Mn2PtPd3Ni6 (Pmm2) | MACE-MPA-0 (machine-learned potential) | frequency of the lowest Γ-point optical mode (negative values denote imaginary frequencies): 76.24 cm⁻¹
zinc-blende CuCl (F-43m), +1.5% biaxial strain in the (110) plane | DFT (PBE) | frequency of the lowest Γ-point optical mode (negative values denote imaginary frequencies): 117.4 cm⁻¹
Au2PdIn (P4/mmm), ε_biax = -3% in the (001) plane | DFT (PBEsol) | frequency of the lowest Γ-point optical mode (negative values denote imaginary frequencies): 65.76 cm⁻¹
B3AlN2As2 (P3m1) | GFN1-xTB (tight binding) | frequency of the lowest Γ-point optical mode (negative values denote imaginary frequencies): 70.86 cm⁻¹
CuGaS2 (P4/mmm), +3% axial strain in the [001] direction | CHGNet 0.3.0 (machine-learned potential) | frequency of the lowest Γ-point optical mode (negative values denote imaginary frequencies): -215.4 cm⁻¹
KLiTe2 (P63/mmc) | DFT (PBEsol) | frequency of the lowest Γ-point optical mode (negative values denote imaginary frequencies): -37.94 cm⁻¹
Cs2CdS2O6 (R-3m) | SevenNet-0+D3(BJ) (machine-learned potential) | frequency of the lowest Γ-point optical mode (negative values denote imaginary frequencies): 66.74 cm⁻¹
Li3TaSe2Te2 (Cmm2) | PET-OMat-S (machine-learned potential) | frequency of the lowest Γ-point optical mode (negative values denote imaginary frequencies): 37.55 cm⁻¹
Al4PAs2Sb (Pmm2) | PET-OMat-S (machine-learned potential) | frequency of the lowest Γ-point optical mode (negative values denote imaginary frequencies): 69.15 cm⁻¹
WSTe, sheet, -0.5% biaxial strain in its plane | DFT (PBE) | frequency of the lowest Γ-point optical mode (negative values denote imaginary frequencies): 149.3 cm⁻¹
Au4C3 (R-3m) | PET-MAD-S 1.6 (machine-learned potential) | frequency of the lowest Γ-point optical mode (negative values denote imaginary frequencies): -219.3 cm⁻¹
Fe2CuPtB4 (Pm) | MACE-MPA-0 (machine-learned potential) | frequency of the lowest Γ-point optical mode (negative values denote imaginary frequencies): 94.56 cm⁻¹
3C-SiC (F-43m), +1.2% uniaxial strain along [001] | DFT-LDA | frequency of the lowest Γ-point optical mode (negative values denote imaginary frequencies): 792.4 cm⁻¹
Fe3CoPd3 (Cm) | PET-OMat-S (machine-learned potential) | frequency of the lowest Γ-point optical mode (negative values denote imaginary frequencies): 90.27 cm⁻¹
As2S2Te (I4_1md) | MACE-MPA-0+D3(BJ) (machine-learned potential) | frequency of the lowest Γ-point optical mode (negative values denote imaginary frequencies): -30.46 cm⁻¹
Li2MnV3O8 (R3m) | PET-OMat-S (machine-learned potential) | frequency of the lowest Γ-point optical mode (negative values denote imaginary frequencies): -702.2 cm⁻¹